Computed values

[HSE06] magnesium cadmium tin chloride Mg2CdSnCl8 (P2/m): theoretical minimum direct energy gap = 4.28 eV, theoretical fundamental gap including spin–orbit effects = 3.74 eV, theoretical spin-orbit-corrected direct band-gap energy = 4.25 eV
[r2SCAN] Hf2N2Se (Immm): theoretical minimum direct energy gap = 2.38 eV, theoretical fundamental gap including spin–orbit effects = 2.34 eV
[HSE06] sodium technetium oxide Na2TcO4 (Fd-3m): theoretical minimum direct energy gap = 1.47 eV
[HSE06] HN3U2 (C2/m): theoretical minimum direct energy gap = 1.09 eV
[HSE06] barium nickel neptunium sulfide Ba2NiNpS5 (Cmc2_1): theoretical minimum direct energy gap = 1.99 eV
[HSE06] yttrium silver sulfide YAgS2 (R-3m): theoretical minimum direct energy gap = 3.70 eV, theoretical fundamental gap including spin–orbit effects = 3.04 eV
[GW (G0W0 from HSE06)] Mn2SnO4 (Imma): theoretical minimum direct energy gap = 2.57 eV, theoretical fundamental gap including spin–orbit effects = 2.27 eV, magnitude of the valence-band-edge exchange splitting = 1.20 eV, absolute energy difference between the majority- and minority-spin CBMs = 0.31 eV, quasiparticle renormalization factor Z at the VBM = 0.78, quasiparticle weight at the conduction band minimum = 0.84
[r2SCAN] AgO5Se2 (Pbcn): theoretical minimum direct energy gap = 0.39 eV
[HSE06] strontium calcium tin oxide SrCaSn2O6 (Pmn2_1): theoretical minimum direct energy gap = 3.90 eV, theoretical fundamental gap including spin–orbit effects = 3.83 eV, theoretical spin-orbit-corrected direct band-gap energy = 3.91 eV
[HSE06] sodium lead uranium sulfide Na3Pb2US6 (C2/m): theoretical minimum direct energy gap = 2.24 eV
[HSE06] C16H28Cl2N4NiO8 (P-1): theoretical minimum direct energy gap = 4.86 eV, theoretical fundamental gap including spin–orbit effects = 4.83 eV
[HSE06] BaSr3Co4O12 (P1): theoretical minimum direct energy gap = 2.85 eV